DFT results

Formula; System; Method; Remark; Result
O vacancy with added N near the amorphous HfO2/amorphous In3GaZn2O8 interface; 0.5 Å into the a-In3GaZn2O8 from interface 1; TASK; "one site in one model; a metastable level in HSE06; the glass itself may hold the carrier; includes a wider rearrangement of the stack; the same calculation in HSE06 missed its lab check"; "transition level above valence band of amorphous In3GaZn2O8 (+3/+2) 1.53 eV; transition level above valence band of amorphous In3GaZn2O8 (+2/+1) 0.71 eV"
O vacancy with added N near the amorphous Al2O3/amorphous In3GaZn2O8 interface; 2.6 Å into the a-In3GaZn2O8 from interface 1; TASK; "one site in one model; a metastable level in HSE06; the glass itself may hold the carrier; includes a wider rearrangement of the stack; the same calculation in HSE06 missed its lab check"; "transition level above valence band of amorphous In3GaZn2O8 (+2/+1) 1.24 eV; transition level above valence band of amorphous In3GaZn2O8 (0/-1) 0.96 eV"